Task: estimate the hybrid DFT (HSE06) result for 15R-SiC in R3m (+0.8% biaxial strain in the (11-20) plane).
Answer: frequency of the lowest Γ-point optical mode (negative values denote imaginary frequencies) 168.7 cm-1

Q: What does hybrid DFT (HSE06) give for monoclinic Mg3LiRbO4 in Cm (with the lattice vectors of RbLiCd3O4)?
A: The frequency of the lowest Γ-point optical mode (negative values denote imaginary frequencies) is 55.77 cm-1.

Q: What does DFT (r2SCAN) give for orthorhombic InAuNiPd in Pmmm ((001) plane strained biaxially by -1%)?
A: The frequency of the lowest Γ-point optical mode (negative values denote imaginary frequencies) is 86.56 cm-1.

Task: estimate the MACE-MPA-0 (machine-learned potential) result for tetragonal AlInCu2Pt2Ti2 in P-4m2.
Answer: frequency of the lowest Γ-point optical mode (negative values denote imaginary frequencies) 33.62 cm-1

Task: estimate the SevenNet-0 (machine-learned potential) result for monoclinic VAlGaInAs4 in Pm (uniaxially strained by +2.4% along [100], zero transverse strain).
Answer: frequency of the lowest Γ-point optical mode (negative values denote imaginary frequencies) 47.27 cm-1

Task: estimate the hybrid DFT (HSE06) result for Nb4Se3S in P-6m2 (at 15 GPa).
Answer: frequency of the lowest Γ-point optical mode (negative values denote imaginary frequencies) 91.23 cm-1

Task: estimate the hybrid DFT (HSE06) result for tetragonal Tl2HSI in P4mm.
Answer: frequency of the lowest Γ-point optical mode (negative values denote imaginary frequencies) 19.20 cm-1

Task: estimate the DFT (PBEsol) result for tetragonal NbAs (niobium arsenide) in I4_1md ((110) plane strained biaxially by +2%, remaining dimensions unchanged).
Answer: frequency of the lowest Γ-point optical mode (negative values denote imaginary frequencies) 142.0 cm-1

Task: estimate the DFT (PBEsol) result for cubic Ru4ZrMg in F-43m.
Answer: frequency of the lowest Γ-point optical mode (negative values denote imaginary frequencies) 81.34 cm-1

Task: estimate the DFT (PBEsol) result for monoclinic Bi2RbNaO4 in C2.
Answer: frequency of the lowest Γ-point optical mode (negative values denote imaginary frequencies) 59.15 cm-1, average ε∞ 4.132 and orientationally averaged refractive index in the long-wavelength limit 2.033

Q: What does SevenNet-0+D3(BJ) (machine-learned potential) give for monoclinic HfMgSiO5 in C2/c?
A: The frequency of the lowest Γ-point optical mode (negative values denote imaginary frequencies) is -157.2 cm-1.

Q: What does hybrid DFT (HSE06) give for trigonal Ni2TaAs2 in P-3m1?
A: The frequency of the lowest Γ-point optical mode (negative values denote imaginary frequencies) is 97.74 cm-1.

Task: estimate the DFT (r2SCAN) result for orthorhombic Mg4Cs2Se3S in Amm2.
Answer: frequency of the lowest Γ-point optical mode (negative values denote imaginary frequencies) -69.78 cm-1

Task: estimate the MACE-MPA-0 (machine-learned potential) result for tetragonal CdInIr2 in P4/mmm.
Answer: frequency of the lowest Γ-point optical mode (negative values denote imaginary frequencies) 92.85 cm-1

Q: What does WC give for rhombohedral AgAuBr6 in R-3 (remark: doubtful: it relaxed to a cell whose proportions differ from the given one's by over 8%)?
A: The frequency of the lowest Γ-point optical mode (negative values denote imaginary frequencies) is 15.18 cm-1.

Task: estimate the PET-OMat-S (machine-learned potential) result for tetragonal GaAl4Ni in P4/mmm (with the lattice vectors of NiAl4Si).
Answer: frequency of the lowest Γ-point optical mode (negative values denote imaginary frequencies) 136.7 cm-1

Q: What does hybrid DFT (HSE06) give for tetragonal AuIrHf4 in P4/mmm?
A: The frequency of the lowest Γ-point optical mode (negative values denote imaginary frequencies) is 63.61 cm-1.

Q: What does DFT (PBEsol) give for orthorhombic Lu2S2Te in Immm?
A: The frequency of the lowest Γ-point optical mode (negative values denote imaginary frequencies) is 34.73 cm-1, the average ε∞ is 7.848 and the orientationally averaged refractive index in the long-wavelength limit is 2.801.

Task: estimate the hybrid DFT (HSE06) result for tetragonal SnGdN in P4/nmm.
Answer: frequency of the lowest Γ-point optical mode (negative values denote imaginary frequencies) 19.10 cm-1

Task: estimate the PET-OMat-S (machine-learned potential) result for HfZr5Ga3N3 in Cm.
Answer: frequency of the lowest Γ-point optical mode (negative values denote imaginary frequencies) 58.24 cm-1

Q: What does SevenNet-0 (machine-learned potential) give for trigonal AgAuF6 in P312?
A: The frequency of the lowest Γ-point optical mode (negative values denote imaginary frequencies) is 73.72 cm-1.

Q: What does SevenNet-l3i5 (machine-learned potential) give for trigonal Ga3ScN3As in P3m1?
A: The frequency of the lowest Γ-point optical mode (negative values denote imaginary frequencies) is 43.91 cm-1.

Task: estimate the r2SCAN+rVV10 result for monoclinic AlBN2 in Cm ((001) plane strained biaxially by +0.75%).
Answer: frequency of the lowest Γ-point optical mode (negative values denote imaginary frequencies) 251.3 cm-1, Tr(κL)/3 at 300 K 207.0 W/(m K) and isotopically pure lattice thermal conductivity κ_pure at 300 K, averaged over x, y and z 213.9 W/(m K)

Task: estimate the DFT (r2SCAN) result for Sr2Al2O5 in C2/m.
Answer: frequency of the lowest Γ-point optical mode (negative values denote imaginary frequencies) 105.9 cm-1